Within r²SCAN on r²SCAN+rVV10 geometries, one H2O molecule in organosilicate glass (SiCOH) with one methyl group to each Si (modelled as Si22C22O33H66) (at one cell's lowest site, centred 2.72 Å from the nearest atom of the undisturbed glass, closest contact H to O 2.14 Å) (remark: not checked against measurements; the glass is a bond-switching model) is found to have an energy of solution from the gas phase (negative if energetically favourable) of -0.40 eV.
One H2O molecule in Si32C16O48H32 supercell representing OSG (SiCOH) with one CH2 bridge per three oxygen bridges (most stable site in a single supercell, center 2.52 Å from the nearest unperturbed host atom, shortest guest–host distance d(H–O) = 2.09 Å) was studied in rev-vdW-DF2 on r²SCAN+rVV10 geometries (remark: not checked against measurements; the glass is a bond-switching model), where its energy of solution from the gas phase (negative if energetically favourable) equals -0.51 eV.
an interstitial Al atom in hydrogenated amorphous silicon containing 10 at.% hydrogen (total charge +1, EF halfway between the band edges, sample mean over cells with the metal at each cell's lowest-energy site) was studied in r²SCAN (remark: not checked against measurements; a learned potential made the glass; the glass settled further in some cells), where its formation energy in the Al-rich limit (bulk Al reference) equals 0.00 eV and its solution energy relative to a free Al atom equals -3.59 eV.
Within r²SCAN, an added Nb atom in a-Ti37Al27C36 (largest-void insertion with ionic relaxation, mean of the per-site values) (remark: not checked against measurements; a learned potential made the glass) is found to have a formation energy in the Nb-rich limit (bulk Nb reference) of 0.03 eV.
Within PBEsol on r²SCAN geometries, Ni on W's site in WN in Pm-3m (rich limits set by the pure elements or spontaneous vacancies, ignoring other compounds) (remark: not checked against measurements) is found to have an E_sol(Ni), W-rich, μ_Ni = E_bulk(Ni) of 2.58 eV and an E_sol(Ni), N-rich, μ_Ni = E_bulk(Ni) of 1.48 eV.
an interstitial Ca atom in organosilicate glass (SiCOH) with 25% CH2 bridges (total charge +1, EF halfway between the band edges, sample mean over cells with the metal at each cell's lowest-energy site) was studied in HSE06 on r²SCAN geometries (remark: not checked against measurements; the glass is a bond-switching model), where its solution energy relative to a free Ca atom equals -1.69 eV.
Within r²SCAN on r²SCAN+rVV10 geometries, one HCl molecule in non-crystalline SiO2 (most stable site in a single supercell, center 3.35 Å from the nearest unperturbed host atom, shortest guest–host distance d(H–O) = 2.17 Å) (remark: not checked against measurements; a learned potential made the glass) is found to have an energy of solution from the gas phase (negative if energetically favourable) of -0.19 eV.
Within PBE0-D3(BJ) on r²SCAN+rVV10 geometries, one N2 molecule in a-SiCN:H with 39 at.% H (modeled as Si36N22C28H54) (most stable site in a single supercell, center 3 Å from the nearest unperturbed host atom, shortest guest–host distance d(N–H) = 2.77 Å) (remark: not checked against measurements; the glass is a bond-switching model) is found to have an energy of solution from the gas phase (negative if energetically favourable) of -0.31 eV.
Within PBEsol on r²SCAN geometries, Si_{i} in TiC in Fm-3m, #225 (remark: not checked against measurements) is found to have a Si defect formation energy (reference: elemental bulk Si) of 5.24 eV.
Co_{Ti} in TiSi2 in Fddd, #70 was studied in PBEsol on r²SCAN geometries (remark: not checked against measurements), where its E_sol(Co), μ_Co = E_bulk(Co), μ_Ti = E_bulk(Ti) equals 1.71 eV.
Within r²SCAN, an added Rh atom in a-Ta4N5 (largest-void insertion with ionic relaxation, mean of the per-site values) (remark: not checked against measurements; a learned potential made the glass; the glass settled further at some sites) is found to have a formation energy in the Rh-rich limit (bulk Rh reference) of 0.27 eV.
an added Sn atom in a-AlN (total charge +4, EF halfway between the band edges, sample mean over cells with the metal at each cell's lowest-energy site) was studied in DD-PBE0 on r²SCAN geometries (remark: not checked against measurements; a learned potential made the glass), where its solution energy relative to a free Sn atom equals 1.17 eV.
an added Na atom in a-LaAlO3 (total charge +1, EF halfway between the band edges, sample mean over cells with the metal at each cell's lowest-energy site) was studied in r²SCAN+rVV10 on r²SCAN geometries (remark: not checked against measurements; a learned potential made the glass), where its formation energy in the Na-rich limit (bulk Na reference) equals -1.19 eV and its solution energy relative to a free Na atom equals -2.33 eV.
Au_{Ru} in RuAl in Pm-3m, #221 was studied in optB86b-vdW on r²SCAN geometries (remark: not checked against measurements), where its E_sol(Au), μ_Au = E_bulk(Au), μ_Ru = E_bulk(Ru) equals -0.22 eV.
Within rev-vdW-DF2 on r²SCAN+rVV10 geometries, one HCl molecule in non-crystalline SiO2 with 1 mol of OH per 6 mol of Si (simulation cell Si36O75H6) (most stable site in a single supercell, center 3.33 Å from the nearest unperturbed host atom, shortest guest–host distance d(H–O) = 2.00 Å) (remark: not checked against measurements; the glass is a bond-switching model) is found to have an energy of solution from the gas phase (negative if energetically favourable) of -0.54 eV.
One H2O molecule in phosphosilicate glass (PSG) with P:Si = 1:8 (Si32P4O74 model) (most stable site in a single supercell, center 2.3 Å from the nearest unperturbed host atom, shortest guest–host distance d(H–O) = 2.00 Å) was studied in PBE0-D3(BJ) on r²SCAN+rVV10 geometries (remark: not checked against measurements; the glass is a bond-switching model), where its energy of solution from the gas phase (negative if energetically favourable) equals -0.52 eV.
Within PBEsol on rescaled RPBE geometries, B bound to a monovacancy in Co in Fm-3m, #225 (ferromagnetic, B next to 12 Co, including the vacancy's formation, B taken from α-rhombohedral B) (remark: not checked against measurements) is found to have a solution energy without ZPE correction of 0.66 eV.
Li_{Ti} in Ti2N in P42/mnm, #136 was studied in r²SCAN (remark: not checked against measurements), where its E_sol(Li), μ_Li = E_bulk(Li), μ_Ti = E_bulk(Ti) equals 2.03 eV.
Rh on Cu's site in CuAl2 in I4/mcm (rich limits set by the pure elements or spontaneous vacancies, ignoring other compounds) was studied in PBEsol on r²SCAN geometries (remark: not checked against measurements), where its E_sol(Rh), Cu-rich, μ_Rh = E_bulk(Rh) equals -1.53 eV and its E_sol(Rh), Al-rich, μ_Rh = E_bulk(Rh) equals -2.05 eV.
Within RPBE on rescaled r²SCAN geometries, H trapped at a vacancy of Ir in IrO2 in P42/mnm (H next to 1 O, including the vacancy's formation, H taken from H2 gas, removed Ir referred to the pure element) (remark: not checked against measurements) is found to have a solution energy without ZPE correction of 0.97 eV and a ZPE-corrected solution energy (ZPE from r2SCAN) of 1.13 eV.
Within PBE0-D3(BJ) on r²SCAN+rVV10 geometries, one CO2 molecule in organosilicate glass (SiCOH) with one methyl group to three Si (modelled as Si30C10O55H30) (at one cell's lowest site, centred 3 Å from the nearest atom of the undisturbed glass, closest contact O to H 2.72 Å) (remark: not checked against measurements; the glass is a bond-switching model) is found to have an energy of solution from the gas phase (negative if energetically favourable) of -0.36 eV.
Within r²SCAN, an added Mg atom in a-AlN (total charge +2, EF halfway between the band edges, sample mean over cells with the metal at each cell's lowest-energy site) (remark: not checked against measurements; a learned potential made the glass; the glass settled further in some cells) is found to have a formation energy in the Mg-rich limit (bulk Mg reference) of 0.12 eV and a solution energy relative to a free Mg atom of -1.59 eV.
Within r²SCAN, amorphous SiO2 with one added V atom (total charge +3, EF halfway between the band edges, sample mean over cells with the metal at each cell's lowest-energy site) (remark: not checked against measurements; a learned potential made the glass) is found to have a formation energy in the V-rich limit (bulk V reference) of 5.21 eV and a solution energy relative to a free V atom of 0.56 eV.
Within HSE06 on r²SCAN geometries, one Pb interstitial in porous carbon-doped oxide (SiCOH) with a methyl-to-Si ratio of 2/3 (total charge +1, EF halfway between the band edges, sample mean over cells with the metal at each cell's lowest-energy site) (remark: not checked against measurements; the glass is a bond-switching model) is found to have a solution energy relative to a free Pb atom of -0.97 eV.